DFT results

formula; system; method; remark; result
gas-phase reaction Co(Me-amd)2 + H2O → Co(OH)(Me-amd) + HMe-amd; Me-amd: N,N'-dimethylacetamidinato; ωB97M-V//PBE0-D3(BJ); "not checked against measurements; a ground state's spin is unsure"; "Gibbs energy of reaction at 500 K and 1 bar 30 kJ/mol; Gibbs energy of reaction at 700 K and 1 bar 18 kJ/mol"
gas-phase reaction SiF3(NEt2) → SiF3(NHEt) + C2H4; -; ωB97M-V//PBE0-D3(BJ); not checked against measurements; Gibbs energy of reaction at 500 K and 1 bar -14 kJ/mol
the gas-phase reaction [SiCl2]2 → 2 SiCl2; -; ωB97M-V//PBE0-D3(BJ); not checked against measurements; "Gibbs energy of reaction at 500 K and 1 bar -6 kJ/mol; Gibbs energy of reaction at 700 K and 1 bar -40 kJ/mol"
gas-phase reaction ZnCl2(NH3) → ZnCl2 + NH3; -; ωB97M-V//PBE0-D3(BJ); not checked against measurements; "Gibbs energy of reaction at 500 K and 1 bar 29 kJ/mol; Gibbs energy of reaction at 700 K and 1 bar 7 kJ/mol"